Q: What does r2SCAN give for P on the B site (3-fold site) in B4Mn2Ta [Immm] (1-in-20 replacement)?
A: The density of states within about 0.4 eV of the Fermi level is 0.286 states/eV per atom, the spin polarisation near the Fermi level is -15.65 %, the net spin moment of the cell is 22.45 μB and the largest spin moment on one atom is 2.473 μB.

Q: What does LDA give for Cu substituting for Ni (site 6 of 6) in Co5Pt3Ni6 [P3m1] (16.7% Cu)?
A: The density of states within about 0.4 eV of the Fermi level is 1.181 states/eV per atom, the spin polarisation near the Fermi level is -58.01 %, the net spin moment of the cell is 12.03 μB and the largest spin moment on one atom is 1.764 μB.

Task: estimate the PBEsol result for Au8Ba3Sn3 [C2/m].
Answer: density of states within about 0.4 eV of the Fermi level 0.411 states/eV per atom, shear modulus (Hill average) 23.16 GPa, Young's modulus (Hill average) 62.38 GPa and Poisson's ratio (Hill average) 0.347

Task: estimate the OFR2 result for P on the O site in O3Ru [P6322] (1-in-18 replacement).
Answer: density of states within about 0.4 eV of the Fermi level 0.500 states/eV per atom

Q: What does LDA give for IrMo2Pt5 [Amm2]?
A: The density of states within about 0.4 eV of the Fermi level is 0.926 states/eV per atom.

Q: What does PBEsol give for Cd on the Cu site (next to 8 In and 2 Ni) in AgCu2In8Ni [C222] (1-in-6 replacement)?
A: The density of states within about 0.4 eV of the Fermi level is 0.389 states/eV per atom.

Q: What does PBEsol give for Mo7Pt3W2 [Pm]?
A: The density of states within about 0.4 eV of the Fermi level is 0.825 states/eV per atom.

Q: What does LDA give for Al4CoRuSc3 [P-6]?
A: The density of states within about 0.4 eV of the Fermi level is 0.601 states/eV per atom.

Task: estimate the LAK result for MnBi2FeO6 [R-3].
Answer: density of states within about 0.4 eV of the Fermi level 0.228 states/eV per atom, spin polarisation near the Fermi level -14.92 % and largest spin moment on one atom 3.700 μB

Task: estimate the r²SCAN+SOC result for Ta on the Mo site in C3MoTi2W [P1] (1-in-4 replacement).
Answer: density of states within about 0.4 eV of the Fermi level 0.350 states/eV per atom

Q: What does HSE06 give for Ta on the Nb site (6-fold site) in Nb3Si2 [P4/mbm] (1-in-18 replacement)?
A: The density of states within about 0.4 eV of the Fermi level is 0.441 states/eV per atom.

Task: estimate the mBEEF result for AuSeTe [P2/c].
Answer: density of states within about 0.4 eV of the Fermi level 0.314 states/eV per atom